InAl3N2As2 [P3m1] was studied in LDA, where its cell volume per atom equals 17.0 Å³/atom.
Within r2SCAN, Zr2Ti3MoC6 [P4/mmm, No. 123] is found to have a cell volume per atom of 11.2 Å³/atom.
WAu2 [Immm, No. 71] was studied in PET-OMat-S (machine-learned potential), where its cell volume per atom equals 16.9 Å³/atom.
Pb2HfTiO6 [Cm, No. 8] was studied in MACE-MPA-0 (machine-learned potential), where its cell volume per atom equals 14.8 Å³/atom.
Within LDA, NiAg3 [Pmmm] is found to have a cell volume per atom of 14.7 Å³/atom.
BSeF [P3m1, No. 156] was studied in PET-MAD-S 1.6+D3(BJ) (machine-learned potential), where its cell volume per atom equals 15.8 Å³/atom.
Within optB88-vdW, Sn3SSe5 [P3m1] is found to have a cell volume per atom of 26.2 Å³/atom.
Within HSEsol, LaNi3Zn2 [P6/mmm, No. 191] is found to have a cell volume per atom of 14.9 Å³/atom.